| formula | system | method | remark | ΔE$_{diss}$(0 K) [eV] |
|---|---|---|---|---|
| gas-phase dissociation Zr(NMe2)2(OH) → Zr(NMe2)2 + OH | - | B2GP-PLYP-D3(BJ)//ωB97X-D3(BJ) | not checked against measurements; a ground state's spin is unsure | 5.68 |
| the gas-phase dissociation Sn(SiH3)3 → Sn(SiH3)2 + SiH3 | - | CCSD(T)//ωB97X-D3(BJ) | not checked against measurements | 1.95 |
| loss of OH from ZrCl(OH) to give ZrCl in the gas phase | - | ωB97M-V//ωB97X-D3(BJ) | not checked against measurements; a ground state's spin is unsure | 5.67 |
| the gas-phase dissociation Ga(OMe)3 → Ga(OMe)2 + OCH3 | - | PBE0-D3(BJ)//ωB97X-D3(BJ) | not checked against measurements | 3.45 |
| gas-phase dissociation InCl(NEt2) → In(NEt2) + Cl | - | r2SCAN-D4//ωB97X-D3(BJ) | not checked against measurements | 2.64 |
| gas-phase dissociation TiCl2(NEtMe) → TiCl(NEtMe) + Cl | - | PBE0-D3(BJ)//ωB97X-D3(BJ) | not checked against measurements | 4.81 |
| loss of NH$_2$ from SnH$_2$(NH$_2$)$_2$ to give SnH$_2$(NH$_2$) in the gas phase | - | CCSD(T)//ωB97X-D3(BJ) | not checked against measurements | 3.18 |
| Ru(CO) → Ru + CO (gas phase) | - | ωB97M-V//ωB97X-D3(BJ) | not checked against measurements; an atom's spin-orbit lowering may be too small | 1.91 |
| gas-phase dissociation Hf(OiPr)4 → Hf(OiPr)3 + OiPr | - | ωB97M-V//ωB97X-D3(BJ) | not checked against measurements | 5.22 |
| gas-phase dissociation TiF4(thf) → TiF3(thf) + F | thf: tetrahydrofuran | B2GP-PLYP-D3(BJ)//ωB97X-D3(BJ) | not checked against measurements | 5.36 |
| gas-phase dissociation ZrCl3(SMe) → ZrCl3 + SMe | - | CCSD(T)//ωB97X-D3(BJ) | not checked against measurements | 3.61 |
| gas-phase bond fission of SiHFI$_2$ yielding SiHFI + I | - | CCSD(T)//ωB97X-D3(BJ) | not checked against measurements | 3.12 |